DFT results

crystal; space group; system; theory; remark; result
α-Al2O3; R-3c; C on Al's site next to a vacancy of Al, charge +3, spin 5/2, about C1 symmetry, nucleus: Al with 6 O at 1.91 to 1.93 Å, part of the defect, 3.69 Å from the atom with the most spin; DD-PBE0 on HSE06 geometries; -; "²⁷Al nuclear quadrupole coupling constant (NQCC) 3.21 MHz; Voronoi atomic spin population ρ -0.001 electrons"
2H-AlN; -; Si-on-Al substitution, charge 0, spin 1/2, about Cs symmetry, nucleus: Al with 4 N at 1.88 to 1.90 Å, 3.15 Å from the atom with the most spin; hybrid DFT (HSE06); this charge is never the stable one; "²⁷Al nuclear quadrupole coupling constant (NQCC) -2.06 MHz; asymmetry parameter of the electric-field-gradient (EFG) tensor 0.67; Voronoi atomic spin population ρ 0.020 electrons; l = 0 projected spin population in the atom's PAW sphere 0.007 electrons; p-orbital spin population in the atom's PAW sphere 0.006 electrons; d contribution to the site's PAW-sphere spin magnetisation 0.001 electrons"
rutile TiO2; P42/mnm; Al on Ti's site next to a vacancy of O, charge 0, spin 1/2, about C1 symmetry, nucleus: Al with 5 O at 1.76 to 1.95 Å, part of the defect, 2.87 Å from the atom with the most spin; r²SCAN on HSE06 geometries; -; "²⁷Al nuclear quadrupole coupling constant (NQCC) -8.83 MHz; Voronoi atomic spin population ρ 0.002 electrons"